boron monoselenide (Fmm2, no. 42) by r2SCAN+D3(BJ) => calculated bandgap 2.13 eV
Co1 Ni3 Pt2 (P-3m1, no. 164), (10-10) face, t_film = 4.6 Å by HSE06 => workfunction 4.71 eV
Ca1 Sb1 Sc1 (I4/mmm, no. 139), (100) face, t_film = 6.7 Å by r2SCAN => average DOS within approximately ±0.2 eV of the Fermi level 0.963 states/eV per atom
potassium hexabromoosmate(IV) (C2/m, no. 12), (110) face, t_film = 17.6 Å by PBEsol => workfunction 5.20 eV